Compound	Symmetry	Method	Remark	Result
FeB-type HfSi	Pnma	r2SCAN	-	bulk elastic modulus 160 GPa
SrAgVTe3	P21/m	r2SCAN+rVV10	-	plasma frequency 1.11 eV; v_F,rms 1.50 ×10⁵ m/s; interconnect figure of merit ρλ 65.1 ×10⁻¹⁶ Ω m²; min. plasma freq. 0.81 eV; ω_p,max 1.34 eV; ρλ along the most favorable axis 46.7 ×10⁻¹⁶ Ω m²
PuAgNaBr5	C2/c	r2SCAN+U	-	average QTAIM atomic volume of Na 11.1 Å^3; average QTAIM atomic volume of Ag 24.4 Å^3; average QTAIM atomic volume of Pu 21.6 Å^3; average QTAIM atomic volume of Br 41.6 Å^3
SnCu5Pt6	Immm	r2SCAN	-	optical absorption per unit volume of a small spherical particle in water between 400 and 700 nm 16 μm²/μm³; optical absorption per unit volume of a small spherical particle in water between 700 and 1350 nm 5.5 μm²/μm³
InMgLiCl6	P-31c	r2SCAN	-	valence-band separation E_v1 − E_v2 0.00 eV
In2RbCsI6	R3	r2SCAN+rVV10	-	enthalpy of formation -1.05 eV atom⁻¹
HoTmO4H2	Pm	HSE06	4f levels left out	calculated electronic band gap 5.73 eV
HfSnS4	P2/m	r2SCAN+rVV10	-	mean atomic volume 22.9 Å³/atom
Pt8SrBaB2	P6/mmm	r2SCAN	-	PDOS(E_F) of barium 5d orbitals per eV per atom of Ba 0.079; PDOS(E_F) of strontium 4d orbitals per eV per atom of Sr 0.12; PDOS(E_F) of platinum 5d orbitals per eV per atom of Pt 0.48; PDOS(E_F) of boron 2p orbitals per eV per atom of B 0.19
Pt5Pd2Mg	I4/mmm	r2SCAN	-	CIELAB lightness L* 88; CIELAB a* (+ red, − green) 0.00; CIE b* 4; CIELAB chroma 4
In2Ag2SeS3	C2	GW (G0W0@r2SCAN)	-	QP renormalization factor Z_VBM 0.75; Z_CBM 0.79
γ-MoC	-	r2SCAN	-	V_zz at the Mo nucleus -8.01 ×10²¹ V/m²; η of the EFG at Mo 0.00; absolute value of eQV_zz/h at the molybdenum nucleus 4.26 MHz; highest-frequency Mo NQR line 1.28 MHz; V_zz at the C nucleus 0.10 ×10²¹ V/m²; η of the EFG at C 0.00